Computed values

NH2 adsorbate on 4H-SiC(0001) with a complete Si–H termination layer, coverage 1.02 per nm², reacted: NH3 (with H from the surface, on Si) | RPBE-D3//r2SCAN+rVV10 (remark: not checked against measurements; electrons probably enter the slab's conduction band, so it's sensitive to the cell and method; other products may be lower) | reactive adsorption energy from the gas (negative if exothermic): -1.36 eV